Computed values

compound  symmetry  case  theory  remark  result
TiCo2P2  No. 164  -  DFT (LDA)  -  electronic DOS in a window of about ±0.2 eV centered on the Fermi energy 0.777 states/eV per atom
Ni5SnAs2  No. 71  (001) surface plane, slab thickness = 11.1 Å  MS-PBEl  doubtful: it includes the strain energy of another functional's geometry  surface energy σ 1.17 J m-2
MgPd5Al4  No. 123  (110) surface plane, slab thickness = 8.6 Å  rev-vdW-DF2  -  electronic DOS in a window of about ±0.2 eV centered on the Fermi energy 0.402 states/eV per atom
Pd2Ge2S4TeSe  Cm  -  r2SCAN+rVV10  -  volumetric mass density 4.921 g/cm^3; ⟨dNN⟩ 2.307 Å; a-axis lattice constant 14.52 Å; unit-cell parameter b 3.536 Å; unit-cell parameter c 9.540 Å; conventional unit cell angle β 107.3 °
RbCl2F  No. 8  (010) surface plane, slab thickness = 11.5 Å  HISS  -  electron affinity (EA) 2.58 eV
ordered AlP0.2Sb0.8  No. 160  (11-20) surface plane, slab thickness = 4.3 Å  DFT (PBEsol)  -  surface energy σ 0.52 J m-2
SrNi2Ge2  I4/mmm  (101) surface, 11.5 Å film  DFT (r2SCAN)  -  electronic DOS in a window of about ±0.2 eV centered on the Fermi energy 0.632 states/eV per atom
Ti6CuTe2  -  (10-10) film, about 12 Å thick (on the ordered crystal's own axes)  DFT (LDA)  doubtful: the cells may be in different spin or electronic states, so their differences needn't come from the stated change  electronic DOS in a window of about ±0.2 eV centered on the Fermi energy 1.431 states/eV per atom
SrRuAgP  No. 129  (100) surface plane, slab thickness = 4.0 Å  DFT (LDA)  doubtful: it includes the strain energy of another functional's geometry  surface energy σ 1.36 J m-2
Co8Pt  No. 139  neutral O in an interstitial position, 27-atom cell, Co-rich growth conditions  DFT (r2SCAN)  -  defect formation energy -0.48 eV
Sn3Ge4Se2Te5  No. 8  S incorporated on the Te sublattice (site 4 of 5), x_S = 20%  hybrid DFT (HSE06)  -  a-axis lattice constant 7.791 Å; unit-cell parameter b 4.185 Å; unit-cell parameter c 24.05 Å; avg. dopant–NN distance (6 neighbors) 2.911 Å; lattice volume change on a per-atom basis -2.929 %
In2Sb4S8ClF  No. 8  -  SOGGA11  -  effective mass of electrons 0.34 m0
Ba4Ca5  I4/mmm  neutral Ca vacancy (next to 6 Ba and 6 Ca), 27-atom cell, Ca-rich  DFT (r2SCAN)  -  defect formation energy 0.91 eV
InGa2BAs4  Cm  (010) surface, 9.8 Å film  DFT (LDA)  -  electron affinity (EA) 4.38 eV
BaZnGa  No. 194  (11-20) surface plane, slab thickness = 8.7 Å  rev-vdW-DF2  -  work function 3.06 eV
Cd3Hg3S5Te  No. 156  neutral interstitial Cd, 36 atoms/cell  hybrid DFT (HSE06)  -  theoretical max. energy gap near EF 0.570 eV; theoretical energy separation between the highest filled and lowest empty states 0.570 eV
PbSn4Te5  I4/m  -  DFT (r2SCAN)  -  volume 32.9 Å³/atom
Ga2Te5  -  free-standing 2D crystal  DFT (LDA)  -  valence band maximum below the vacuum level 5.18 eV
Th2N2Se  P-3m1  Sb substituting for Se, 1 in 6  DFT (PBEsol)  -  substitution energy 3.40 eV
Ag8Ga  No. 139  neutral antisite Ga on the Ag sublattice (next to 10 Ag and 2 Ga), 27 atoms/cell  DFT (PBEsol)  -  electronic DOS in a window of about ±0.4 eV centered on the Fermi energy 0.277 states/eV per atom
In3Al2BAs6  No. 8  -  PET-OMAD-S (machine-learned potential)  -  vt (polycrystal) 2.505 km/s; θD^el 289.7 K
Hf2RuRh  No. 225  Ag incorporated on the Rh sublattice, substituted fraction x = 1/8  MS-PBEl  doubtful: it includes the strain energy of another functional's geometry  substitution energy 1.94 eV
CaZnPb  P63mc  (11-20) surface, 11.8 Å film  DFT (r2SCAN)  -  electronic DOS in a window of about ±0.2 eV centered on the Fermi energy 0.149 states/eV per atom
W2MoVTe8  No. 156  neutral Te vacancy defect (site 2 of 8), 36 atoms/cell  r2SCAN+rVV10  -  net spin magnetisation per cell 5 Bohr magnetons; maximum atom-resolved spin moment 1.983 Bohr magnetons